At the DFT-r2SCAN level, an ordered alloy with Zr on 1 of 16 Cu sites in Cu in Fm-3m (neutral Cu15Zr cell of symmetry Fmmm) shows a mean lattice constant a (of the host's cell) of 3.649 Å.
According to DFT-r2SCAN, an ordered alloy with S on 1 of 16 Mo sites in Mo in Im-3m (neutral Mo15S cell of symmetry P4mm) has a mean lattice constant a (of the host's cell) of 3.150 Å, a mean lattice constant b (of the host's cell) of 3.146 Å and a mean lattice constant c (of the host's cell) of 3.146 Å.
According to DFT-r2SCAN, a periodically ordered alloy containing 1 Cu_W per 16 W lattice sites in W (tungsten) in Im$\bar{3}$m, cubic (neutral W$_{15}$Cu supercell, space group Pm-3m) has a mean lattice constant a (of the host's cell) of 3.155 Å.
According to RPBE, a periodically ordered alloy containing 1 Os_Ru per 16 Ru lattice sites in Ru (ruthenium) in P6$_3$/mmc, hexagonal (charge-neutral Ru$_{15}$Os cell with P$\bar{6}$m2 symmetry) has a mean lattice constant a (of the host's cell) of 2.736 Å and a mean lattice constant c (of the host's cell) of 4.317 Å.
According to RPBE, a periodically ordered alloy containing 1 Si_Ga per 8 Ga lattice sites in GaN (gallium nitride) in P6$_3$mc, hexagonal (hexagonal wurtzite, P3m1-symmetric Ga$_7$SiN$_8$ simulation cell with no net charge) has a mean lattice constant a (of the host's cell) of 3.236 Å and a mean lattice constant c (of the host's cell) of 5.287 Å.
According to DFT-PBEsol, a periodically ordered alloy containing 1 Mn_Ga per 8 Ga lattice sites in GaAs (gallium arsenide) in F$\bar{4}$3m, cubic (charge-neutral Ga$_7$MnAs$_8$ cell with F$\bar{4}$3m symmetry) has a mean lattice constant a (of the host's cell) of 5.654 Å.
At the DFT-PBEsol level, an ordered alloy with F on 1 of 8 N sites in TiN in Fm-3m (neutral Ti8N7F cell of symmetry Fm-3m) shows a mean lattice constant a (of the host's cell) of 4.242 Å.